RPBE on r2SCAN geometries gives solute Ge atoms in hexagonal vanadium nitride (P6̄m2, hexagonal) (Δμi ≤ 0 and vacancy E_f ≥ 0 as the only bounds on the rich limits, no limits from other compounds) (remark: the same calculation in r2SCAN missed its lab check; this route is in doubt) an activation energy for V-vacancy-mediated diffusion at equilibrium under V-rich conditions, referenced to the most stable site of 6.60 eV, an equilibrium activation energy Q for diffusion via N vacancies in the V-rich limit, measured from its lowest-energy site of 3.93 eV, an equilibrium activation energy Q for diffusion via V vacancies in the N-rich limit, measured from its lowest-energy site of 4.22 eV and an equilibrium activation energy for diffusion by the N vacancy mechanism, relative to its most stable site (N-rich limit) of 9.33 eV. r2SCAN+rVV10 predicts that the band of the Hf-F stretch of F bonded to two Hf (mixed with the skeletal bend at Hf bonded to four F and three O; skeletal bend at Hf bonded to three F and four O; the lower in wavenumber of 2 such; 3 modes per cell) on fluorinated monoclinic HfO2(-111), with 18.3 F per nm² (1.3 nm² surface cell) (remark: such values missed their lab check in r2SCAN+rVV10; less sure, as it couples to atoms that were held) has a mean harmonic wavenumber weighted by IR intensity of 382 cm^-1. HSE06 on r2SCAN geometries gives an In atom (bonded to 5 O and 1 H; to 6 O without the defect; 2.08 Å from the defect) at an O vacancy holding two H (charge +2; as one H on metal and a hydroxyl; the missing O was bonded to 2 In, 1 Ga and 1 Zn; nearest metals In at 2.2 Å, Zn at 2.2 Å, In at 2.3 Å, Ga at 2.3 Å and In at 3.4 Å) in amorphous InGaZnO_x (In/Ga/Zn molar ratio 5/1/3) (remark: such values missed their lab check, which had only other elements; a learned potential made the glass) a quadrupole coupling constant C_Q of ¹¹⁵In of 237 MHz. r2SCAN+rVV10 predicts that GaMe3 adsorbed on bare Nb(110) (coverage 0.81 per nm², intact) (remark: at best metastable, as a reacted form is lower in r2SCAN+rVV10) has a surface deformation energy of 0.41 eV, a distortion energy of the adsorbate, E_dist,ads of 1.68 eV, an adsorbate-surface interaction energy E_int at the adsorbed geometry of -4.06 eV and a change in nonlocal dispersion energy on adsorption of -0.48 eV. r2SCAN predicts that a Ga atom (bonded to 4 O; to 5 O without the defect; 3.23 Å from the defect) at interstitial H (charge -1; as H on metal; nearest metals Ga at 1.7 Å, Zn at 1.9 Å, Ga at 2.5 Å, Ga at 2.6 Å and Ga at 3.2 Å) in amorphous InGaZnO_x (In/Ga/Zn molar ratio 1/4/1) (remark: not checked against measurements; a learned potential made the glass; usually not the lowest form at this charge; without the cell's charged background, about 0.2 eV higher per unit of positive charge; with the core hole its sign may differ) has an initial-state gallium 1s core-electron binding energy minus its mean value in the film without defects of 0.11 eV and an initial-state ΔBE(Ga 1s) vs. the same atom without the defect of 0.13 eV. r2SCAN ΔSCF on r2SCAN+rVV10 geometries gives a surface Mo atom (bonded to 10 Mo, and to Zn of the adsorbate; level with the adsorbate-free surface's top heavy atom; one of 3 alike) beside intact adsorbed ZnMe2 on clean Mo(110) (coverage 0.89 × 10¹⁴ cm⁻²) (remark: its lab check passed, but had no case like this; at best metastable, as a reacted form is lower) a Mo 3d5/2 BE (vs. EF, one-point calibration to experiment) of 227.67 eV, a Mo 3d5/2 BE shift from the substrate signal of -0.22 eV, an initial-state Mo 3d5/2 chemical shift referenced to the substrate signal of -0.09 eV and a screening component of the substrate-referenced molybdenum 3d5/2 binding-energy shift of -0.13 eV. r2SCAN gives a free-standing (101̄0) slab, 0.51 nm thick, of hexagonal titanium (P6₃/mmc, hexagonal) (4 atomic layers, both surfaces Ti-terminated and cleaved 0.85 Å above the next layer, T = 300 K, transport along [12̄10]) (remark: not checked against measurements; a lower magnetic state may have been missed; magnetic here, unlike the bulk, perhaps spuriously; functionals differ widely on its moments) a width-normalized ballistic conductance at ΔEF = -0.2 eV of 6.48 G₀/nm, a width-normalized ballistic conductance at ΔEF = -0.1 eV of 6.62 G₀/nm, a width-normalized ballistic conductance at ΔEF = +0.1 eV of 5.09 G₀/nm and a width-normalized ballistic conductance at ΔEF = +0.2 eV of 5.30 G₀/nm. r2SCAN predicts that diffusion of N along the fcc Cu Σ5 (210)[001] symmetric tilt GB (remark: this method missed its lab check) has a Q = E_f + Em along [001] (E_f = 0 if no defect must form) of 0.46 eV, a Q = E_f + Em along [12̄0] (E_f = 0 if no defect must form) of 0.70 eV, an activation energy difference relative to bulk diffusion, along the easiest direction of -0.62 eV and a difference between grain-boundary and bulk activation energies plus segregation energy (lowest-barrier direction) of -1.39 eV. HSE06 predicts that Pb on Zr's site in monoclinic ZrO2 (P21/c) (charge +1, spin 1/2, about C1 symmetry, nucleus: Zr with 7 O at 2.08 to 2.23 Å, 2.08 Å from the atom with the most spin) (remark: the isotropic part lacks core polarization) has an axial hyperfine parameter b of ⁹¹Zr (defined by A∥ = a + 2b) of -0.67 MHz. rev-vdW-DF2 gives (CH₃)₃CNH₂ on Cp-precovered Rh(111) (1.9 Cp/nm²) (supercell area of 1.57 nm²) (remark: this method missed its lab check on clean surfaces; the clean surface's cell may differ in width) a ΔΔE_ads vs. clean surface (positive = weaker binding) of 0.19 eV. r2SCAN molecular dynamics gives one impact of a neutral 50 eV Ar atom on H-terminated Si(111) with 5.2 H per nm² replaced by F (perpendicular incidence, path 1.28 Å from F lying 1.6 Å above the top and 1.25 Å from Si lying 0.1 Å below the top, slab temperature 0 K, at the time of largest force on the projectile) (remark: one trajectory, not a mean) a force on the bombarding species of 24.5 eV/Å, a d(projectile–nearest Si) of 1.64 Å, a depth of the projectile relative to the highest host atom (positive below, negative above) of 2.71 Å and an E_kin,proj of 11.93 eV. HSE06 gives an As dangling bond (backed by two Ga and one In) with O in place of the As near the interface of Al2O3 on In0.5Ga0.5As(110) (0.6 Å deep in In₀.₅Ga₀.₅As, from interface 1 at its top (110) face bordering Al₂O₃) (remark: one site in one model) a net spin magnetic moment in charge state +1 of 1 μ_B, a shortest bond length of the O atom, to Ga, charge state +1 of 1.930 Å, an IAO charge of the O atom, charge state +1 of -0.77 e and a maximum Hirshfeld spin moment on a single atom (As), charge state +1 of 0.71 μ_B. DD-PBE0 on HSE06 geometries predicts that Cu on Si's site in 3C-SiC (F-43m) (3C polytype, charge 0, spin 3/2, about Td symmetry, nucleus: Cu with 4 C at 2.01 Å, part of the defect and with the most spin) (remark: transition-metal guests' couplings missed their lab check; the orbital term is left out, and may be large) has an anisotropic part (A∥ − A_iso)/2 of the ⁶³Cu hyperfine interaction of 0.00 MHz. HSE06 on r2SCAN geometries gives molybdenum interstitial in amorphous GeSe (charge state q = +3, electron chemical potential at midgap, average over the cells' most stable sites) (remark: not checked against measurements; a learned potential made the glass) a formation energy with μ_Mo set to the energy of an isolated Mo atom of -4.20 eV. r2SCAN-D4/SMD//B3LYP-D4 predicts that the reaction of the F⁻ anion with Si(OH)₂F–OSiH₃ (model compound for SiO₂) that cleaves the Si–O linkage in water (microsolvated with 1 extra H2O, 1 mol·L⁻¹ etchant, associative (via adduct)) (remark: this method missed its lab check; the change with temperature is unreliable; with so few waters the barrier may be far off) has a decadic logarithm of the Eyring–Polanyi rate per bond in s⁻¹ at 80 °C with etchant at 1 mol dm⁻³ of 4.7. TASK on r2SCAN+rVV10 geometries predicts that niobium-doped 2H-MoS₂ (P63/mmc) at a doping level of 5.8×10²⁰ atoms/cm³ (3.12% Mo-site substitution) (layered bulk, neutral dopants in a periodic supercell, undoped r2SCAN+rVV10 lattice parameters, without SOC) (remark: the same calculation in HSE06 missed its lab check; the band edge that is followed isn't the host's outermost in this method) has a computed carrier-induced bandgap shift at matched hole density (undoped host, uniform neutralising background) of 0.005 eV. PBEsol on r2SCAN+rVV10 geometries predicts that a free-standing (111) film of 6 cation layers cut from polar orthorhombic (Pca21) Hf0.5Zr0.5O2 (polar axis c, Hf and Zr in alternate planes, 1×2 cell, with 2 × (OH⁻ added on the positive face and H⁺ added on the negative face), doped with 1 Si for Hf per 91 Å² cell, dopants in the outermost cation layer at the polarization's negative face) (remark: the same calculation in r2SCAN+rVV10 missed its lab check) has a dopant segregation energy referenced to the film's central layers (negative when segregation is favoured) of -1.353 eV per Si. HSEsol gives Pd incorporated on the Sn sublattice in rutile tin dioxide (lowest-energy configuration for each charge state) (remark: not checked against measurements) a V_rel (q = +1, EF = VBM) of -5.2 Å³ and a relaxation volume in charge state +1 with the Fermi level at the conduction band minimum of 3.4 Å³. r2SCAN+rVV10 predicts that the etch step *WOF2 + *F → WOF3(g) (the W is an adatom, and takes F from the terrace) on W(110) with 0.9 F per nm² on its terrace (1.13 nm² cell) (remark: not checked against measurements) has a reaction energy to the adsorbed products, before desorption of 0.37 eV and a reaction energy to the adsorbed product in its most stable configuration found of -0.11 eV. r2SCAN gives an O atom (bonded to 1 In and 2 Ga; 3.28 Å from the defect) at interstitial H (charge +1; as a hydroxyl; nearest metals Zn at 2.5 Å, Ga at 2.6 Å, In at 2.6 Å, In at 2.7 Å and In at 2.7 Å) in amorphous InGaZnO_x (In/Ga/Zn molar ratio 2/3/1) (remark: not checked against measurements; a learned potential made the glass; without the cell's charged background, about 0.2 eV higher per unit of positive charge; with the core hole its sign may differ) an initial-state oxygen 1s core-electron binding energy minus its mean value in the film without defects of 0.27 eV and an initial-state ΔBE(O 1s) vs. the same atom without the defect of 0.02 eV. HSE06 gives Cr on Ti's site in anatase TiO2 (I41/amd) (net spin 2 μB at charge 0 and 3 μB at charge -1) a mass-weighted atomic displacement between the relaxed 0 and -1 charge states of 1.77 amu^½ Å and a maximum displacement of any atom between the q = 0 and q = -1 geometries of 0.13 Å. HSE06 on r2SCAN geometries predicts that an O atom (bonded to 1 In and 3 Zn; 3.63 Å from the defect) at interstitial H (charge +1; as a hydroxyl; nearest metals Zn at 2.3 Å, Zn at 2.4 Å, Zn at 2.5 Å, Zn at 2.8 Å and In at 3.3 Å) in a-In-Zn-O (cation ratio In:Zn = 1:3) (remark: such values missed their lab check; a learned potential made the glass; includes a lasting rearrangement of the glass) has a ¹⁷O NMR quadrupolar coupling parameter C_Q of -1.21 MHz. HISS predicts that a Si-centred dangling bond with C₃ back-bonds near the nitrogen-incorporated SiO₂/4H-SiC polar-face interfaces (0.7 Å into the 4H-SiC from interface 1, the Si face, (0001), of 4H-SiC against nitrided SiO2, total charge 0, reaction: Si• + NH3 → Si-NH2 + H) (remark: one path at one site in one model; the bonds that change differ from those named; not checked against measurements) has a back-reaction barrier, Eb,rev of 0.50 eV. PBE0-D3(BJ)/SMD//B3LYP-D4 gives the attack of aqueous OH⁻ on the SiGe cluster model SiF₃-Si(GeH₃)₃ with cleavage of the Si–Si bond (with 3 extra explicit water molecules and 1 M etchant, via an associative route) (remark: this method missed its lab check) a G(TS4) − G(separated reactants) for H transfer at 25 °C of -34.0 kJ mol⁻¹ and a ΔG(separated reactants → product complex) at 25 °C of -141.5 kJ mol⁻¹. PBEsol predicts that randomly placed Si atoms on Al sites in CuAl2 (I4/mcm) (6.2 per 100 lattice sites, or 9% of the Al sites) has a closest Si···Si contact of 2.50 Å, a minimum Si–Cu nearest-neighbor distance of 2.45 Å, a minimum Si–Al nearest-neighbor distance of 2.55 Å, a closest Cu···Cu contact of 2.38 Å, a minimum Cu–Al nearest-neighbor distance of 2.49 Å and a closest Al···Al contact of 2.66 Å. transition-state theory on RPBE//r2SCAN+rVV10 predicts that the reaction O-In(acac)2* + H2O → O-In(OH)(acac)* + Hacac (co-reactant's ligand exchange; following O-H* + In(acac)3 → O-In(acac)2* + Hacac; the grafted In is bonded to one O and two OH of the surface) on hydroxylated β-Ga₂O₃(010) with 5.8 terminal and 5.8 bridging OH/nm² (1.37 nm² supercell) (remark: r2SCAN+rVV10 missed its lab check on barriers; a higher saddle may lie on the way; a lower path may exist; the barrier may be largely the molecule's release from another site; the reference surface relaxed to a lower form; this method's largest rise lies between other states) has a lg(r/s⁻¹) per free surface site, gas → TS, 1 Torr, 100 °C of -12.7, a lg(r/s⁻¹) per free surface site, gas → TS, 1 Torr, 200 °C of -9.7, a lg(r/s⁻¹) per free surface site, gas → TS, 1 Torr, 300 °C of -7.7, a lg(r/s⁻¹) per free surface site, gas → TS, 1 Torr, 400 °C of -6.3, a log10[k(100 °C)/s⁻¹], starting from the adsorbed state of -7.5 and a log10[k(200 °C)/s⁻¹], starting from the adsorbed state of -3.2. transition-state theory on PBEsol predicts that an individual Ru adatom on Pt(111) in the presence of 0.25 ML of coadsorbed S (remark: not checked against measurements; the added element's arrangement is assumed; the prefactor is assumed, and may be tenfold off) has a single-path hopping rate in the most favorable direction at 25 °C of 2.0 s⁻¹, a single-path hopping rate in the most favorable direction at 100 °C of 810 s⁻¹, a single-path hopping rate in the most favorable direction at 250 °C of 830000 s⁻¹ and a single-path hopping rate in the most favorable direction at 400 °C of 4.1e+07 s⁻¹. DD-PBE0 on HSE06 geometries predicts that C on Al's site next to La on Al's site in α-Al2O3 (R-3c) (charge +2, spin 1/2, about C1 symmetry, nucleus: C with 3 O at 1.28 to 1.30 Å, part of the defect, 2.64 Å from the atom with the most spin) has an isotropic ¹³C hyperfine coupling constant of 0.08 MHz, a ¹³C anisotropic hyperfine parameter b (A∥ = a + 2b) of 0.69 MHz and a local spin population from Voronoi analysis of -0.001 electrons. r2SCAN predicts that an O atom (of a hydroxyl; neighbours Zn at 2.00 Å (which has 4 O), Zn at 2.06 Å (4 O), Ga at 2.12 Å (3 O); H at 0.996 Å; 1.0 Å from the defect) at interstitial H (charge -1; as a hydroxyl; nearest metals Zn at 2.5 Å, Ga at 2.5 Å, Zn at 2.6 Å, Ga at 2.7 Å and Zn at 2.8 Å) in amorphous Ga-Zn oxide (Ga:Zn = 1:2) (remark: such values missed their lab check; a learned potential made the glass; it may ionize in a larger cell; metals trap two of the electrons, and in HSE06 such forms are almost never as stable as charge +1) has a ¹⁷O NMR quadrupolar coupling parameter C_Q of -3.93 MHz and a ηQ of 0.35. r2SCAN predicts that a defect pair of As incorporated on the N sublattice and a Be interstitial defect in wurtzite gallium nitride (P6₃mc, hexagonal) (charge +2, Cs symmetry, local vibrational mode: the 3rd highest of 7, mostly of atoms other than the defect's Be, in a phonon gap) (remark: its lab check passed, but had no case like this) has a harmonic frequency of 504 cm^-1. rev-vdW-DF2 predicts that penetration of atomic boron into the aluminum-terminated (100) surface of RuAl (1.4 B atoms per nm², from the lowest-energy adsorption site to the lowest-energy subsurface site at depth ≤ 2.15 Å) (remark: not checked against measurements; not the effective barrier, as the route passes a lower minimum that would trap the atom) has an ETS − EIS without zero-point energy of 0.69 eV. rev-vdW-DF2 predicts that SiClN(C(CH₃)(NCH(CH₃)₂))(CH(CH₃)₂)* → iPr-amd* + SiCl* on Ni/Si-terminated NiSi(010) (axes b < a < c) (iPr-amd: N,N'-diisopropylacetamidinate) (remark: not checked against measurements) has a reaction energy relative to isolated adsorbed species, without coadsorbate interactions of -0.77 eV.